{"compound": "Cu2CoSiO5", "space_group": "C2/m", "method": "r²SCAN+U", "shear modulus [GPa]": 44, "elastic modulus (E) [GPa]": 118}
{"compound": "rhombohedral Ti4CN3", "space_group": "R-3m", "method": "r²SCAN", "shear modulus [GPa]": 206, "elastic modulus (E) [GPa]": 499}
{"compound": "Li3Mn3Ti2O10", "space_group": "P-1", "method": "r²SCAN+U", "shear modulus [GPa]": 54, "elastic modulus (E) [GPa]": 134}
{"compound": "CsSn6Te8", "space_group": "C2/m", "method": "r²SCAN+rVV10", "shear modulus [GPa]": 9, "elastic modulus (E) [GPa]": 23}
{"compound": "tetragonal MgLi2GeTe4", "space_group": "I-4", "method": "r²SCAN+rVV10", "shear modulus [GPa]": 11, "elastic modulus (E) [GPa]": 28}
{"compound": "orthorhombic Al2Sr3Si2", "space_group": "Immm", "method": "PBEsol", "shear modulus [GPa]": 33, "elastic modulus (E) [GPa]": 79}
{"compound": "Mg4TeSe2S", "space_group": "P-4m2", "method": "r²SCAN+rVV10", "shear modulus [GPa]": 16, "elastic modulus (E) [GPa]": 44}
{"compound": "tetragonal AlZn2CuTe4", "space_group": "I-4", "method": "r²SCAN+rVV10", "shear modulus [GPa]": 26, "elastic modulus (E) [GPa]": 68}
{"compound": "tetragonal In3AuPd4", "space_group": "P4/mmm", "method": "r²SCAN+rVV10", "shear modulus [GPa]": 29, "elastic modulus (E) [GPa]": 82}
{"compound": "tetragonal Sc4LiO5", "space_group": "I4/m", "method": "r²SCAN", "shear modulus [GPa]": 116, "elastic modulus (E) [GPa]": 285}
{"compound": "cubic Sc4Sb3Te", "space_group": "Pm-3m", "method": "r²SCAN+rVV10", "shear modulus [GPa]": 45, "elastic modulus (E) [GPa]": 111}
{"compound": "orthorhombic Li2NiMnP2O8", "space_group": "Pmc21", "method": "r²SCAN+U", "shear modulus [GPa]": 55, "elastic modulus (E) [GPa]": 139}
{"compound": "monoclinic In3Na2Ge", "space_group": "Cm", "method": "r²SCAN", "shear modulus [GPa]": 16, "elastic modulus (E) [GPa]": 41}
{"compound": "trigonal AlYTeO6", "space_group": "P-31c", "method": "r²SCAN", "shear modulus [GPa]": 86, "elastic modulus (E) [GPa]": 220}
{"compound": "orthorhombic AlSr2Ge3", "space_group": "Pnma", "method": "r²SCAN", "shear modulus [GPa]": 32, "elastic modulus (E) [GPa]": 79}
{"compound": "Sc5Ru3", "space_group": "P63/mcm", "method": "r²SCAN", "shear modulus [GPa]": 39, "elastic modulus (E) [GPa]": 104}
{"compound": "Dy2AlGe", "space_group": "Amm2", "method": "r²SCAN", "shear modulus [GPa]": 55, "elastic modulus (E) [GPa]": 135}
{"compound": "tetragonal Pd6HfSc", "space_group": "P4/mmm", "method": "r²SCAN", "shear modulus [GPa]": 83, "elastic modulus (E) [GPa]": 216}
{"compound": "rhombohedral BiIn2Te", "space_group": "R-3m", "method": "r²SCAN+rVV10", "shear modulus [GPa]": 21, "elastic modulus (E) [GPa]": 55}
{"compound": "hexagonal ZnHf2N", "space_group": "P63/mmc", "method": "r²SCAN", "shear modulus [GPa]": 94, "elastic modulus (E) [GPa]": 235}
{"compound": "tetragonal SnAl2Te", "space_group": "I-42d", "method": "r²SCAN+rVV10", "shear modulus [GPa]": 26, "elastic modulus (E) [GPa]": 66}
{"compound": "monoclinic ZnCu2SiTeS3", "space_group": "Cm", "method": "r²SCAN", "shear modulus [GPa]": 34, "elastic modulus (E) [GPa]": 90}
{"compound": "HfVO4", "space_group": "P2/c", "method": "r²SCAN", "shear modulus [GPa]": 103, "elastic modulus (E) [GPa]": 271}
{"compound": "skutterudite Co2Ge3S3", "space_group": "R-3", "method": "r²SCAN", "shear modulus [GPa]": 92, "elastic modulus (E) [GPa]": 219}
{"compound": "rhombohedral In3Te2Se2", "space_group": "R-3m", "method": "r²SCAN+rVV10", "shear modulus [GPa]": 17, "elastic modulus (E) [GPa]": 43}
{"compound": "triclinic Gd4CaO7", "space_group": "P-1", "method": "r²SCAN", "shear modulus [GPa]": 51, "elastic modulus (E) [GPa]": 136}
{"compound": "tetragonal Co4Fe", "space_group": "I4/m", "method": "r²SCAN", "shear modulus [GPa]": 109, "elastic modulus (E) [GPa]": 278}
{"compound": "hexagonal Rh3YB2", "space_group": "P6/mmm", "method": "r²SCAN", "shear modulus [GPa]": 114, "elastic modulus (E) [GPa]": 293}
{"compound": "stillwellite-type BaBAsO5", "method": "r²SCAN", "shear modulus [GPa]": 44, "elastic modulus (E) [GPa]": 113}
{"compound": "tetragonal Sn2NiLi2", "space_group": "I41/amd", "method": "r²SCAN", "shear modulus [GPa]": 34, "elastic modulus (E) [GPa]": 85}
{"compound": "Sr2PtGa", "space_group": "R3m", "method": "r²SCAN", "shear modulus [GPa]": 7, "elastic modulus (E) [GPa]": 20}
{"compound": "Sn3Sb4", "space_group": "R-3m", "method": "r²SCAN+rVV10", "shear modulus [GPa]": 27, "elastic modulus (E) [GPa]": 68}